{"formula": "Se8 V3 W1", "case": "neutral selenium-site vacancy (v_Se) (site 4 of 4) in a sheet, 36-atom simulation cell, with respect to the elemental phases", "xc": "DFT (PBEsol)", "defect formation energy [eV]": 1.6}
{"formula": "Mo1 Ta4", "case": "slab cut parallel to the (001) plane, around 8 Å thick, {100} surface in the parent cubic setting, substitutional Nb on the outermost Ta sites", "xc": "DFT (LDA)", "computed band gap [eV]": 0.0}
{"formula": "monoclinic Cu2 In1 S2 Se1", "sg": "Cc", "xc": "DFT (PBEsol)", "density of states within about 0.4 eV of the Fermi level [states/eV per atom]": 0.456}
{"formula": "cubic Cl3 In1 Mg1", "sg": "Pm-3m", "case": "bromine substitutional on chlorine (Br_Cl), 1 out of 24", "xc": "DFT (r2SCAN)", "remark": "doubtful: the cell's symmetry or starting geometry may have kept it from a lower structure", "substitution energy [eV]": 0.5}
{"formula": "orthorhombic Si2 Te1", "sg": "Cmcm", "case": "freestanding sheet, layer count 1", "xc": "DFT (r2SCAN)", "work function [eV]": 4.1}
{"formula": "monoclinic Fe3 Mn2 Ni2", "sg": "C2/m", "case": "(100) face, film thickness 9.9 Å", "xc": "DFT (r2SCAN)", "remark": "not the ground state; doubtful", "work function [eV]": 4.4}
{"formula": "tetragonal S2 Sn1", "sg": "I-42d", "case": "(110) face, film thickness 10.1 Å", "measured": "S2 Sn1 (P-3m1): electron affinity 4.16 eV (single crystal, 300 K, slight surface contamination, possible band bending, XPS and IPES)", "xc": "sX-LDA", "electron affinity [eV]": 5.0}
{"formula": "hexagonal In1 Pd3", "sg": "P6_3/mmc", "case": "(0001) face, film thickness 20.4 Å", "xc": "HISS", "computed band gap [eV]": 0.0}
{"formula": "h-BN", "sg": "P63/mmc", "case": "sheet, 3 layers", "xc": "rMGGAC", "ionization energy [eV]": 6.2}
{"formula": "monoclinic ordered Mg0.5Zn0.25Cd0.25S", "sg": "Cm", "xc": "DFT (PBEsol)", "hole mass (harmonic mean over directions) [m_e]": 0.545, "shear modulus (Hill average) [GPa]": 20.60, "Young's modulus (Hill average) [GPa]": 55.75, "highest zone-centre vibration of the computed cell [cm⁻¹]": 356.6, "Poisson's ratio (Hill average)": 0.353, "longitudinal speed of sound in a polycrystal [km/s]": 5.229}
{"formula": "PtAg3", "sg": "I4/mmm", "case": "(100) surface, 4.0 Å film", "xc": "DFT (r2SCAN)", "work function [eV]": 4.6}
{"formula": "rhombohedral In1 S1 Sc2", "sg": "R-3m", "case": "(11-20) face, film thickness 3.5 Å", "xc": "DFT (PBEsol)", "density of states within about 0.2 eV of the Fermi level [states/eV per atom]": 1.170}
{"formula": "cubic Sn1 Ta1", "sg": "P2_13", "case": "(001) face, film thickness 13.5 Å", "xc": "HSE03", "remark": "doubtful: it includes the strain energy of another functional's geometry", "surface energy [J/m2]": 1.5}
{"formula": "trigonal S2 Se8 Sn4 Zr1", "sg": "P3m1", "case": "neutral selenium-site vacancy (V_Se) (site 5 of 8), 45-atom simulation cell, with respect to the elemental phases", "xc": "HSE06+D3(BJ)", "remark": "doubtful: it includes the strain energy of another functional's geometry", "defect formation energy [eV]": 1.7}
{"formula": "HgZnO2", "sg": "I-42d", "case": "(110) surface, 3.5 Å film", "xc": "hybrid DFT (HSE06)", "electron affinity [eV]": 3.9}
{"formula": "monoclinic As4 La1 Pd4 Sr3", "sg": "C2/m", "xc": "vdW-DF", "remark": "doubtful: it includes the strain energy of another functional's geometry", "energy of mixing from LaPdAs and SrPdAs in the P63/mmc structure [meV/atom]": -6.838}